Task: estimate the r2SCAN+rVV10 result for CsInSe2 (C2/c).
Answer: bulk over shear modulus 2.42, longitudinal sound speed 2.79 km/s, transverse sound speed 1.44 km/s, mean sound speed 1.61 km/s, Debye temperature 146 K and minimum lattice thermal conductivity 0.29 W/(m K)

Q: What does r2SCAN give for orthorhombic yttrium monosilicide (Cmcm) (remark: metallic, and in good metals electrons carry most of the heat)?
A: The bulk over shear modulus is 1.36, the longitudinal sound speed is 6.31 km/s, the transverse sound speed is 3.85 km/s, the mean sound speed is 4.25 km/s, the Debye temperature is 453 K and the minimum lattice thermal conductivity is 1.0 W/(m K).